{"compound": "Sr2HfTiO6", "space_group": "I4/m", "method": "DFT-r2SCAN", "remark": "doubtful", "hole mass (harmonic mean over directions) [m_e]": 1.899}
{"compound": "Al2TaNbO8", "space_group": "Cm", "system": "+3.6% equibiaxial strain in (001)", "method": "DFT-PBE", "remark": "doubtful", "hole mass (harmonic mean over directions) [m_e]": 3.402}
{"compound": "GeSc2Se2Te2", "space_group": "I-4m2", "system": "-2.4% biaxial strain in the (001) plane", "method": "DFT-PBE", "remark": "doubtful: the gap is so narrow that the bands may be inverted", "hole mass (harmonic mean over directions) [m_e]": 0.200}
{"compound": "Pb3ZrSn2O9", "space_group": "Pmm2", "system": "+1% equibiaxial strain in (001)", "method": "DFT-r2SCAN", "remark": "doubtful", "hole mass (harmonic mean over directions) [m_e]": 1.714}
{"compound": "SiO2", "space_group": "Ima2", "system": "+2.25% equibiaxial strain in (100)", "method": "DFT-r2SCAN", "remark": "doubtful", "hole mass (harmonic mean over directions) [m_e]": 3.651}
{"compound": "In5GaP6", "space_group": "P3m1", "method": "PBE+D3", "hole mass (harmonic mean over directions) [m_e]": 0.120}
{"compound": "Be3ZnO3Se", "space_group": "Pm", "method": "DFT-PBE", "remark": "doubtful", "hole mass (harmonic mean over directions) [m_e]": 0.432}
{"compound": "LiAlO2", "space_group": "P4_12_12", "system": "+1.6% equibiaxial strain in (001)", "method": "DFT-PBEsol", "hole mass (harmonic mean over directions) [m_e]": 2.564, "energy relative to the unstrained cell [meV/atom]": 2.267, "mean in-plane stress, positive in tension [GPa]": 2.452}
{"compound": "Lu2GaAlS5O", "space_group": "Cm", "method": "DFT-PBEsol", "remark": "doubtful", "hole mass (harmonic mean over directions) [m_e]": 0.553}
{"compound": "BaSrHf2O6", "space_group": "Fm-3m", "method": "TPSS", "remark": "doubtful", "hole mass (harmonic mean over directions) [m_e]": 1.145}
{"compound": "Al4AsSb3", "space_group": "Amm2", "method": "DFT-PBEsol", "hole mass (harmonic mean over directions) [m_e]": 0.173, "shear modulus (Hill average) [GPa]": 30.62, "Young's modulus (Hill average) [GPa]": 77.90}
{"compound": "Cs2GeSe3", "space_group": "C2/m", "method": "DFT (LDA)", "hole mass (harmonic mean over directions) [m_e]": 1.245}
{"compound": "Na2CdSe2O6", "space_group": "R-3m", "method": "PBE+D3(BJ)", "hole mass (harmonic mean over directions) [m_e]": 4.402}
{"compound": "NaLiNb2O6", "space_group": "R3", "system": "+1.5% axial strain in the [0001] direction", "method": "DFT-PBE", "hole mass (harmonic mean over directions) [m_e]": 2.872, "energy relative to the unstrained cell [meV/atom]": 1.146, "uniaxial stress, positive in tension [GPa]": 2.344}
{"compound": "Al2AsSb", "space_group": "P3m1", "method": "PW91", "hole mass (harmonic mean over directions) [m_e]": 0.233}
{"compound": "rocksalt NaI", "method": "AM05", "hole mass (harmonic mean over directions) [m_e]": 0.802}
{"compound": "SnSi3O8", "space_group": "C2", "method": "DFT-PBE", "remark": "doubtful", "hole mass (harmonic mean over directions) [m_e]": 4.787}
{"compound": "PbSrTi2O6", "space_group": "Amm2", "method": "DFT-PBEsol", "remark": "doubtful", "hole mass (harmonic mean over directions) [m_e]": 1.458}
{"compound": "RuO4", "space_group": "C2/c", "system": "-1.5% equibiaxial strain in (100)", "method": "DFT (LDA)", "hole mass (harmonic mean over directions) [m_e]": 1.660, "energy relative to the unstrained cell [meV/atom]": 1.080, "mean in-plane stress, positive in tension [GPa]": -0.921}
{"compound": "Al2Ga2SiO8", "space_group": "C2/m", "system": "+1.6% axial strain in the [100] direction", "method": "DFT (LDA)", "remark": "doubtful", "hole mass (harmonic mean over directions) [m_e]": 3.266}
{"compound": "CaI2", "space_group": "Pnnm", "method": "DFT-PBEsol", "hole mass (harmonic mean over directions) [m_e]": 0.641}
{"compound": "SnCdBi4Te8", "system": "atomically thin sheet", "method": "DFT-PBEsol", "remark": "doubtful: the gap is so narrow that the bands may be inverted", "hole mass (harmonic mean over directions) [m_e]": 0.602}
{"compound": "Sr2GaVO6", "space_group": "Fm-3m", "method": "DFT-PBEsol", "remark": "doubtful", "hole mass (harmonic mean over directions) [m_e]": 1.103}
{"compound": "Ga2Al2As3Sb", "space_group": "Pm", "method": "DFT-PBEsol", "remark": "doubtful", "hole mass (harmonic mean over directions) [m_e]": 0.301}